[LDA] Li2CdSnTe2Se2 (space group Fmm2): theoretical band gap = 0.5 eV
[r²SCAN] Sr3Se2Te (space group P-3m1): V/N = 33 Å³ per atom
[r²SCAN] NaBrF2 (space group P6_3/mmc), ε_[0001] = -1%, uniaxial (remark: without LO-TO splitting): highest phonon wavenumber at q = 0 (without LO–TO splitting) = 523 cm⁻¹
[r²SCAN] C54 RuAl2, (001) plane strained biaxially by -1%: V/N = 14 Å³ per atom
[HSE] GeSH2 (space group Cm): theoretical direct band gap = 3.400 eV
[r²SCAN] Zn4As2IBr (space group I-4), (100) plane strained biaxially by +1.6%: static dielectric constant ε0 = 18
[DD-RSH-CAM+SOC] RuAsTe (space group P2_1/c): theoretical direct band gap = 1.688 eV
[r2SCAN+D4] CuBC4N4 (space group P-43m), -3% uniaxial strain along [001]: static dielectric constant ε0 = 3
[TASK] Ba5In (space group P4/mmm), (100) plane strained biaxially by -2.4%: theoretical band gap = 0.0 eV
[GGA-PBEsol] Hf4WCr (space group P4/mmm): density of states N(E) averaged over approximately EF ± 0.2 eV = 1.488 states/eV per atom, spin polarization near the Fermi level = -9.81 %, Hill shear modulus = 41.49 GPa, isotropic Young's modulus in the Voigt–Reuss–Hill (VRH) scheme = 112.5 GPa, elastic stiffness constant C11 = 211.9 GPa, elastic stiffness constant C12 = 99.48 GPa
[N12] Al2Ga2SiO8 (space group C2/m) (remark: doubtful: it includes the strain energy of another functional's geometry): formation energy per atom = -2.5 eV atom⁻¹
[r²SCAN] LaSeF (space group P4/nmm), on the lattice of YSeF (remark: doubtful): average ε∞ = 6.327, static refractive index n(0) averaged over directions = 2.515
[r²SCAN] L12 PtPd3: frequency of the lowest Γ-point optical mode (negative values denote imaginary frequencies) = 133.8 cm⁻¹, electron-phonon coupling strength λ = 0.443, mean free path of electrons at 300 K = 6.440 nm
[GGA-PBEsol] HfTiZnIn (space group P4mm): Debye temperature derived from elastic moduli = 299.1 K
[PET-OMat-S (machine-learned potential)] ZrMoSi2 (space group Pmc2_1): K0 = 165 GPa
[vdW-DF-cx] ordered Cs0.5Rb0.5Te (space group Pmc2_1), (001) plane strained biaxially by -2%: theoretical direct band gap = 0.952 eV
[GGA-PBEsol] ordered HgS0.4Te0.6 (space group I-4m2): frequency of the lowest Γ-point optical mode (negative values denote imaginary frequencies) = 13.03 cm⁻¹, κl,avg (300 K) = 0.507 W m-1 K-1, lattice thermal conductivity perpendicular to the c axis at 300 K = 0.547 W m-1 K-1, orientation-averaged phonon thermal conductivity at 300 K for isotopically pure material = 0.508 W m-1 K-1
[BEEF-vdW] NbAuAl (space group Cmcm): density of states N(E) averaged over approximately EF ± 0.4 eV = 0.775 states/eV per atom
[r²SCAN] ordered RuAl1.75In1.25 (space group Cm): maximum zone-centre vibrational frequency of the computational cell = 385.4 cm⁻¹, ΔE_mix vs. P42/mnm RuIn3 and P42/mnm RuAl3 = 44.21 meV atom⁻¹
[PET-MAD-S 1.6 (machine-learned potential)] RbAgSe (space group P4/nmm): formation energy per atom = -0.8 eV atom⁻¹
[r²SCAN] Li2YSbTe3Se (space group Pm): V/N = 28 Å³ per atom
[HSE] CdPd2Cu (space group Fm-3m): density of states N(E) averaged over approximately EF ± 0.2 eV = 0.142 states/eV per atom, Hill shear modulus = 41.14 GPa, isotropic Young's modulus in the Voigt–Reuss–Hill (VRH) scheme = 111.6 GPa, elastic stiffness constant C11 = 152.9 GPa, elastic stiffness constant C12 = 117.8 GPa, elastic stiffness constant C44 = 71.90 GPa
[GGA-PBEsol] AgZnAsO4 (space group I-4): V/N = 15 Å³ per atom
[GGA-PBEsol] Ti2VMoSi4 (space group Pmm2): K0 = 169 GPa